With r²SCAN+rVV10, we obtain for Cr<sub>2</sub>MnTe<sub>6</sub> [C2/m] a Φ<sub>monolayer</sub> of 5.36 eV, a net magnetisation M of the isolated layer of 8.09 μB per formula unit, a layer height h from lowest to highest nucleus of 3.39 Å, a centre-to-centre layer separation in the crystal of 6.07 Å and a shortest interlayer contact of 3.73 Å.
With r²SCAN+rVV10, we obtain for GaPtTe<sub>4</sub> [C2/m] a Φ<sub>monolayer</sub> of 5.15 eV, a layer height h from lowest to highest nucleus of 3.34 Å, a centre-to-centre layer separation in the crystal of 5.48 Å and a shortest interlayer contact of 3.36 Å.
With r²SCAN+U+rVV10, we obtain for Cr<sub>3</sub>P<sub>4</sub>O<sub>16</sub> [Cccm] a Φ<sub>monolayer</sub> of 8.96 eV, a net magnetisation M of the isolated layer of 6 μB per formula unit, a layer height h from lowest to highest nucleus of 8.83 Å, a relaxation strain of the exfoliated layer of 0.0 %, a centre-to-centre layer separation in the crystal of 9.43 Å and a shortest interlayer contact of 2.97 Å.
Calculations on ScP2Se6 [R3] with r²SCAN+rVV10 yield a Φ<sub>monolayer</sub> of 6.31 eV, a net magnetisation M of the isolated layer of 1 μB per formula unit, a layer height h from lowest to highest nucleus of 3.50 Å, a relaxation strain of the exfoliated layer of 0.0 %, a centre-to-centre layer separation in the crystal of 6.69 Å and a shortest interlayer contact of 3.82 Å.
With r²SCAN+rVV10, we obtain for La4ON2 [R-3m] a Φ<sub>monolayer</sub> of 3.30 eV, a net magnetisation M of the isolated layer of 0.30 μB per formula unit, a layer height h from lowest to highest nucleus of 8.93 Å, a relaxation strain of the exfoliated layer of -0.7 %, a centre-to-centre layer separation in the crystal of 12.69 Å and a shortest interlayer contact of 4.36 Å.
With r²SCAN+rVV10, we obtain for Sc<sub>3</sub>LiBr<sub>8</sub> [R-3m] a Φ<sub>monolayer</sub> of 3.81 eV, a net magnetisation M of the isolated layer of 2 μB per formula unit, a layer height h from lowest to highest nucleus of 3.26 Å, a relaxation strain of the exfoliated layer of 0.0 %, a centre-to-centre layer separation in the crystal of 6.38 Å and a shortest interlayer contact of 3.88 Å.
With r²SCAN+rVV10, we obtain for CrNiTe<sub>4</sub> [C2/m] a Φ<sub>monolayer</sub> of 5.15 eV, a layer height h from lowest to highest nucleus of 3.18 Å, a relaxation strain of the exfoliated layer of -4.3 %, a centre-to-centre layer separation in the crystal of 5.75 Å and a shortest interlayer contact of 3.63 Å.
Calculations on SnMnSe<sub>4</sub> [P2/m] with r²SCAN+rVV10 yield a Φ<sub>monolayer</sub> of 5.86 eV, a net magnetisation M of the isolated layer of 2.96 μB per formula unit, a layer height h from lowest to highest nucleus of 3.04 Å, a centre-to-centre layer separation in the crystal of 6.06 Å and a shortest interlayer contact of 3.62 Å.
With r²SCAN+U+rVV10, we obtain for CuMnO2F2 [Cmmm] a Φ<sub>monolayer</sub> of 6.91 eV, a net magnetisation M of the isolated layer of 4 μB per formula unit, a layer height h from lowest to highest nucleus of 2.52 Å, a centre-to-centre layer separation in the crystal of 3.79 Å and a shortest interlayer contact of 2.50 Å.
Calculations on TiTeSe [P2<sub>1</sub>/m] with r²SCAN+rVV10 yield a Φ<sub>monolayer</sub> of 5.13 eV, a layer height h from lowest to highest nucleus of 3.49 Å, a centre-to-centre layer separation in the crystal of 6.51 Å and a shortest interlayer contact of 3.79 Å.
With r²SCAN+rVV10, we obtain for CrSbTe<sub>4</sub> [C2/m] a Φ<sub>monolayer</sub> of 5.28 eV, a net magnetisation M of the isolated layer of 2.47 μB per formula unit, a layer height h from lowest to highest nucleus of 3.41 Å, a centre-to-centre layer separation in the crystal of 5.91 Å and a shortest interlayer contact of 3.42 Å.
Calculations on IrSn<sub>3</sub>S<sub>8</sub> [C2/m] with r²SCAN+rVV10 yield a Φ<sub>monolayer</sub> of 6.73 eV, a net magnetisation M of the isolated layer of 1 μB per formula unit, a layer height h from lowest to highest nucleus of 3.01 Å, a centre-to-centre layer separation in the crystal of 5.43 Å and a shortest interlayer contact of 3.21 Å.
Calculations on Cr<sub>2</sub>PdTe<sub>6</sub> [P-31m] with r²SCAN+rVV10 yield a Φ<sub>monolayer</sub> of 5.27 eV, a net magnetisation M of the isolated layer of 5.34 μB per formula unit, a layer height h from lowest to highest nucleus of 3.32 Å, a relaxation strain of the exfoliated layer of -6.1 %, a centre-to-centre layer separation in the crystal of 5.76 Å and a shortest interlayer contact of 3.61 Å.
With r²SCAN+rVV10, we obtain for NbHf<sub>3</sub>Se<sub>8</sub> [R-3m] a Φ<sub>monolayer</sub> of 5.28 eV, a net magnetisation M of the isolated layer of 1 μB per formula unit, a layer height h from lowest to highest nucleus of 3.17 Å, a relaxation strain of the exfoliated layer of 0.0 %, a centre-to-centre layer separation in the crystal of 6.35 Å and a shortest interlayer contact of 3.82 Å.
With r²SCAN+rVV10, we obtain for WTa<sub>2</sub>Te<sub>6</sub> [C2/m] a Φ<sub>monolayer</sub> of 4.78 eV, a layer height h from lowest to highest nucleus of 4.03 Å, a centre-to-centre layer separation in the crystal of 7.04 Å and a shortest interlayer contact of 3.79 Å.